We ran r2SCAN on SrAg5Se4 (Immm) and found that its absorption cross section per particle volume (C_abs/V) for a small sphere immersed in water, 400 to 700 nm is 7.2 μm²/μm³ and its absorption cross section per particle volume (C_abs/V) for a small sphere immersed in water, 700 to 1350 nm is 11 μm²/μm³.
We ran r2SCAN on Hf3ZrRu2 (P4/mmm, #123) and found that its absorption cross section per particle volume (C_abs/V) for a small sphere immersed in water, 400 to 700 nm is 13 μm²/μm³ and its absorption cross section per particle volume (C_abs/V) for a small sphere immersed in water, 700 to 1350 nm is 4.3 μm²/μm³.
We ran r2SCAN on Mo6AlSi (Pm-3, #200) and found that its absorption cross section per particle volume (C_abs/V) for a small sphere immersed in water, 400 to 700 nm is 9.0 μm²/μm³ and its absorption cross section per particle volume (C_abs/V) for a small sphere immersed in water, 700 to 1350 nm is 3.6 μm²/μm³.
When Y2AlSb (Amm2, #38) is calculated with r²SCAN+rVV10, the absorption cross section per particle volume (C_abs/V) for a small sphere immersed in water, 400 to 700 nm is 13 μm²/μm³ and the absorption cross section per particle volume (C_abs/V) for a small sphere immersed in water, 700 to 1350 nm is 8.6 μm²/μm³.
When antiperovskite SrPt3P is calculated with r2SCAN, the absorption cross section per particle volume (C_abs/V) for a small sphere immersed in water, 400 to 700 nm is 16 μm²/μm³ and the absorption cross section per particle volume (C_abs/V) for a small sphere immersed in water, 700 to 1350 nm is 5.0 μm²/μm³.
When Sc8CSe3S3 (R-3m) is calculated with r2SCAN, the absorption cross section per particle volume (C_abs/V) for a small sphere immersed in water, 400 to 700 nm is 28 μm²/μm³ and the absorption cross section per particle volume (C_abs/V) for a small sphere immersed in water, 700 to 1350 nm is 9.3 μm²/μm³.
When La2Ru2In (C2/c) is calculated with r2SCAN, the absorption cross section per particle volume (C_abs/V) for a small sphere immersed in water, 400 to 700 nm is 13 μm²/μm³ and the absorption cross section per particle volume (C_abs/V) for a small sphere immersed in water, 700 to 1350 nm is 4.1 μm²/μm³.
When La2RuRh3 (P63/mmc, #194) is calculated with r2SCAN, the absorption cross section per particle volume (C_abs/V) for a small sphere immersed in water, 400 to 700 nm is 9.8 μm²/μm³ and the absorption cross section per particle volume (C_abs/V) for a small sphere immersed in water, 700 to 1350 nm is 3.3 μm²/μm³.
When La4RhSn (C2/c, #15) is calculated with r2SCAN, the absorption cross section per particle volume (C_abs/V) for a small sphere immersed in water, 400 to 700 nm is 16 μm²/μm³ and the absorption cross section per particle volume (C_abs/V) for a small sphere immersed in water, 700 to 1350 nm is 5.1 μm²/μm³.
When BaAuSb (P-6m2, #187) is calculated with r²SCAN+rVV10, the absorption cross section per particle volume (C_abs/V) for a small sphere immersed in water, 400 to 700 nm is 14 μm²/μm³ and the absorption cross section per particle volume (C_abs/V) for a small sphere immersed in water, 700 to 1350 nm is 2.0 μm²/μm³.
We ran r2SCAN on Y2AgAl3 (Fmmm, #69) and found that its absorption cross section per particle volume (C_abs/V) for a small sphere immersed in water, 400 to 700 nm is 18 μm²/μm³ and its absorption cross section per particle volume (C_abs/V) for a small sphere immersed in water, 700 to 1350 nm is 6.6 μm²/μm³.
When SrPt6B4 (P-3m1, #164) is calculated with r2SCAN, the absorption cross section per particle volume (C_abs/V) for a small sphere immersed in water, 400 to 700 nm is 19 μm²/μm³ and the absorption cross section per particle volume (C_abs/V) for a small sphere immersed in water, 700 to 1350 nm is 8.9 μm²/μm³.
We ran r2SCAN on Ni2S (C2/c, #15) and found that its absorption cross section per particle volume (C_abs/V) for a small sphere immersed in water, 400 to 700 nm is 18 μm²/μm³ and its absorption cross section per particle volume (C_abs/V) for a small sphere immersed in water, 700 to 1350 nm is 6.1 μm²/μm³.
We ran r2SCAN on Ti2VAuC (P4/mmm) and found that its absorption cross section per particle volume (C_abs/V) for a small sphere immersed in water, 400 to 700 nm is 12 μm²/μm³ and its absorption cross section per particle volume (C_abs/V) for a small sphere immersed in water, 700 to 1350 nm is 3.8 μm²/μm³.
We ran r²SCAN+rVV10 on Ba2RhInN (P4/mmm, #123) and found that its absorption cross section per particle volume (C_abs/V) for a small sphere immersed in water, 400 to 700 nm is 29 μm²/μm³ and its absorption cross section per particle volume (C_abs/V) for a small sphere immersed in water, 700 to 1350 nm is 7.5 μm²/μm³.
We ran r2SCAN on BaMg2Si2 (P21/m, #11) and found that its absorption cross section per particle volume (C_abs/V) for a small sphere immersed in water, 400 to 700 nm is 9.2 μm²/μm³ and its absorption cross section per particle volume (C_abs/V) for a small sphere immersed in water, 700 to 1350 nm is 4.1 μm²/μm³.